First-principles data

Calculations on an O atom (of a hydroxyl; neighbours Ga at 1.88 Å (which has 4 O), Zn at 1.94 Å (4 O); H at 0.981 Å; 0.98 Å from the defect) at interstitial H (charge +1; as a hydroxyl; nearest metals Zn at 2.3 Å, Zn at 2.3 Å, Ga at 2.4 Å, Zn at 2.5 Å and Ga at 3.0 Å) in amorphous ternary oxide containing gallium and zinc in a mole ratio of 1 to 1 with r2SCAN ΔSCF (remark: a learned potential made the glass; without the cell's charged background, about 0.2 eV higher per unit of positive charge) yield an O 1s XPS binding energy shift vs. the mean over O atoms in the defect-free film of 1.65 eV.
Calculations on a pair made of hafnium on the aluminum site and fluorine on the oxygen site (Hf_Al–F_O) in α-aluminium oxide (charge -1, spin 1/2, about C1 symmetry, nucleus: Al with 5 O at 1.89 to 2.05 Å, 3.05 Å from the atom with the most spin) with HSE06 (remark: the isotropic part lacks core polarization) yield a ²⁷Al isotropic hyperfine coupling constant of -98.5 MHz and a ²⁷Al anisotropic hyperfine constant b (A∥ = a + 2b) of -2.92 MHz.
With HSE06 ΔSCF on r2SCAN+rVV10 geometries, we obtain for a surface Ti atom (bonded to 5 O, and to O of the adsorbate; 0.7 Å below the adsorbate-free surface's top heavy atom) beside intact adsorbed EtOH on bare anatase TiO2(101) (coverage 0.86 per nm²) (remark: its calibration, in a metal, may not carry over; less sure for a transition metal in a compound) a Ti 2p3/2 BE (vs. E_vac of the adsorbate-free surface, one-point calibration to experiment) of 463.72 eV.
With rev-vdW-DF2, we obtain for the surface reaction CH3CH2CH2C_ads → CH3CH2CHC_ads + H_ads on NiSi(010) terminated by both Ni and Si atoms (axis convention b < a < c) (remark: this method missed its lab check) an intrinsic activation energy of the surface step, from the adsorbed reactant of 0.57 eV.